Simulation summary

As measured, Sn (I41/amd) has a Poisson's ratio of 0.33 (293 K, annealed). As measured, Sn (tetragonal, I41/amd) has a shear modulus of 18.4 GPa. As measured, Sn (β, I41/amd) has a Young's modulus of 54 GPa. With PET-OMAD-S (machine-learned potential), we obtain for tin (space group Pm-3m) an arithmetic mean of the Voigt and Reuss shear moduli of 15.55 GPa, a VRH-averaged elastic modulus E of 42.24 GPa, an elastic modulus C11 of 120.5 GPa, an elastic modulus C12 of 14.08 GPa, an elastic modulus C44 of 4.51 GPa and a Poisson's ratio (Hill) of 0.358.